Calculated properties

crystal & symmetry & case & theory & remark & result & experimental value \\
\hline
Fe3As & P63/mmc, no. 194 & (10-10) surface plane, t_film = 4.3 Å & mBEEF & - & electronic density of states near the Fermi level (within about 0.2 eV) 0.577 states/eV per atom; spin polarization near the Fermi level -33.39 %; maximum local spin moment 2.711 Bohr magnetons & - \\
TlCoBiCl6 & P312 & (11-20) surface, 6.7 Å film & PBEsol+DMFT & - & largest lasting magnetic moment of any d shell in the paramagnetic regime 2.882 Bohr magnetons; maximum short-time (τ = 0) d-shell moment 2.903 Bohr magnetons & - \\
Ga4TeSe3 & P21/m & neutral Ga vacancy (site 1 of 4), 32-atom cell & HSE06+D3(BJ) & - & calculated largest energy gap near the Fermi level 1.345 eV; calculated E_gap (HOMO-LUMO) 0.000 eV & - \\
copper(I) iodide & - & neutral Cu vacancy (V_Cu) in a sheet, supercell size: 36 atoms & r²SCAN & doubtful & work function φ 5.08 eV & - \\
NbAu2Ag & R3m & - & r²SCAN & - & electronic density of states near the Fermi level (within about 0.2 eV) 0.560 states/eV per atom; mean Fermi speed 5.718 10⁵ m/s & - \\
HNiOCl & R3m, no. 160 & (010) surface plane, t_film = 4.9 Å & HSE06 & doubtful: it includes the strain energy of another functional's geometry & specific surface energy 0.45 J/m2 & - \\
PdAgZn2 & P4/mmm, no. 123 & - & PET-MAD-S 1.6 (machine-learned potential) & - & mean atomic volume 14.8 Å³ per atom & - \\
YCuPb & P63mc, no. 186 & (10-10) surface plane, t_film = 15.8 Å & HSE03 & - & calculated energy gap 0.00 eV & - \\
Rb2GeAs2 & Ibam, no. 72 & neutral Rb self-interstitial (Rb_i), 30-atom supercell, referenced to the pure elements & GGA-PBEsol & - & E_form 0.83 eV & - \\
Pt2AgB & P21/m, no. 11 & (110) surface plane, t_film = 12.5 Å & r2SCAN+SOC & - & work function φ 4.96 eV & - \\
zinc metagermanate ilmenite & - & - & r2SCAN0 & - & calculated largest energy gap near the Fermi level 5.628 eV; calculated E_gap (HOMO-LUMO) 5.628 eV & - \\
ZnCr2Te4 & Fd-3m, no. 227 & neutral Zn self-interstitial (Zn_i), 28-atom supercell, referenced to the pure elements & r2SCAN+rVV10 & doubtful: it includes the strain energy of another functional's geometry & E_form 1.11 eV & - \\
Ga4AlN3P2 & C2, no. 5 & (100) surface plane, t_film = 11.5 Å & optB88-vdW & - & VBM depth below vacuum 5.49 eV & - \\
ZrZn2Al5 & P-1, no. 2 & - & GGA-PBEsol & - & electronic density of states near the Fermi level (within about 0.4 eV) 0.329 states/eV per atom & - \\
PtAgF6 & R-3 & - & GGA-PBEsol & - & electronic density of states near the Fermi level (within about 0.4 eV) 0.737 states/eV per atom & - \\
Ta3NbRu4 & P4/mmm, no. 123 & - & OFR2 & - & electronic density of states near the Fermi level (within about 0.4 eV) 0.816 states/eV per atom & - \\
Hf3Zr4TaN8 & P3m1, no. 156 & O dopant on a N site (O_N) (site 3 of 8), dopant: O, 4.17% & r²SCAN & - & lattice constant a 3.133 angstrom; cell parameter along the c axis 21.94 angstrom; doped-site bond distance d_avg, averaged over the 6 nearest neighbours 2.300 angstrom; volume change per atom 0.044 % & - \\
NaSrAs & F-43m & (110) surface, 10.1 Å film & rVV10 & doubtful: it includes the strain energy of another functional's geometry & specific surface energy 0.62 J/m2 & - \\
Pb3Sn2Se5 & Immm, no. 71 & - & GAM & doubtful: the gap is so narrow that the bands may be crossed or inverted & calculated energy gap 0.09 eV & - \\
Ba2NiCu & R3m, no. 160 & neutral Cu vacancy (V_Cu), 28-atom supercell, referenced to the pure elements & GGA-PBEsol & - & E_form 0.43 eV & - \\
SrCu2B2O6 & I4/mcm, no. 140 & - & HSE12s & not the ground state & calculated E_gap (HOMO-LUMO) 4.778 eV; maximum local spin moment 0.773 Bohr magnetons & - \\
FeRh2Pt & I-4m2 & (100) surface, 7.6 Å film & r²SCAN & - & total magnetic moment per atom 1.23 μB per atom & - \\
GaVO4 & Pnc2 & - & vdW-DF2 & doubtful: it includes the strain energy of another functional's geometry & heat of formation -2.27 eV per atom & - \\
V3C & Pmmn, no. 59 & (100) surface plane, t_film = 4.1 Å & HISS & - & work function φ 4.43 eV & - \\
Mg2Cu3Ga & P63/mmc, no. 194 & - & GGA-PBEsol & - & electronic density of states near the Fermi level (within about 0.4 eV) 0.274 states/eV per atom; Hill shear modulus 63.53 GPa; Young's modulus (Voigt–Reuss–Hill average) 157.5 GPa; C11 189.6 GPa; C12 53.81 GPa; C13 51.65 GPa & - \\
Mg2HfO4 & C2/m, no. 12 & (100) surface plane, t_film = 15.8 Å & rev-vdW-DF2 & - & VBM depth below vacuum 6.51 eV & - \\
TaSe2H & R3m & - & rev-vdW-DF2 & - & calculated energy gap 1.54 eV & - \\
ZrHgS2 & C2/c, no. 15 & (100) surface plane, t_film = 6.2 Å & GGA-PBEsol & - & VBM depth below vacuum 5.62 eV & - \\
CsC2N5 & C2/c, no. 15 & - & r²SCAN & doubtful & CBM effective mass 5.14 m_e & - \\
zinc molybdate & P21/c, no. 14 & (010) surface plane, t_film = 10.2 Å & HSE06 & - & calculated energy gap 5.32 eV & bulk ZnMoO4 (wolframite, P2/c): band gap 3.22 eV \\
Y5Ru4Ni & P4/mmm, no. 123 & (110) surface plane, t_film = 9.5 Å & HSE06 & - & calculated energy gap 0.00 eV & - \\
BaIr2In5 & Immm, no. 71 & - & GGA-PBEsol & - & Debye temperature from elastic wave velocities 199.0 K & - \\